Calculated properties

BeRbAs in P-6m2, no. 187 by HSE06 → bulk elastic modulus 40 GPa
AlCuPtRu in Pmmm, no. 47 by HSE06 → bulk elastic modulus 218 GPa
RhW in Pmma, no. 51 by r2SCAN → bulk elastic modulus 314 GPa
AlPdO2 in R-3m, no. 166 by SevenNet-0 (machine-learned potential) → bulk elastic modulus 201 GPa
Cu3ScY2 in P4/mmm, no. 123 by PBEsol → bulk elastic modulus 84 GPa
CuYOTe in P4/nmm, no. 129 by r2SCAN → bulk elastic modulus 82 GPa
Pd6YSi in P4/mmm, no. 123 by MACE-MPA-0 (machine-learned potential) → bulk elastic modulus 159 GPa
InAlSn2 in P4/mmm by PET-OMAD-S (machine-learned potential) (remark: doubtful: it relaxed to a cell whose proportions differ from the given one's by over 8%) → bulk elastic modulus 52 GPa
zinc indium selenide in P-42m, no. 111 by PBEsol → bulk elastic modulus 38 GPa
Hf4Sr3BaO12 in P4/mmm, no. 123 by MACE-MPA-0 (machine-learned potential) → bulk elastic modulus 163 GPa
Hf3Ru4Si in Im-3m, no. 229 by PBEsol → bulk elastic modulus 229 GPa
K3RbI4 in Cmmm by PBEsol → bulk elastic modulus 12 GPa
CaY2SnC in P4/mmm by PET-MAD-S 1.6 (machine-learned potential) → bulk elastic modulus 75 GPa
ordered Sc2Se1.75S1.25 in C2, no. 5 by r2SCAN → bulk elastic modulus 56 GPa
divanadium nitride in Pnnm, no. 58 by PET-OMat-S (machine-learned potential) → bulk elastic modulus 247 GPa
Ga3CuP2Te2 in P-4m2, no. 115 by MACE-MPA-0 (machine-learned potential) → bulk elastic modulus 61 GPa
Ga3AuBa in I4mm, no. 107 by HSE06 → bulk elastic modulus 59 GPa
Ga6CdMgBa2 in C222, no. 21 by PBEsol → bulk elastic modulus 50 GPa
TaHf2C3 in I4/mmm, no. 139 by PET-OMAD-S (machine-learned potential) → bulk elastic modulus 255 GPa
AlNi4Lu in F-43m, no. 216 by HSE06 → bulk elastic modulus 155 GPa
ordered GaP0.2As0.8 in I-4m2, no. 119 by PET-MAD-S 1.6 (machine-learned potential) → bulk elastic modulus 65 GPa
Sn2CuPd2 in P-3m1, no. 164 by PET-OMat-S (machine-learned potential) → bulk elastic modulus 93 GPa
ScAgCuAl in F-43m by HSE06 → bulk elastic modulus 102 GPa
half-Heusler PbPtHf in F-43m, no. 216 by PBEsol → bulk elastic modulus 141 GPa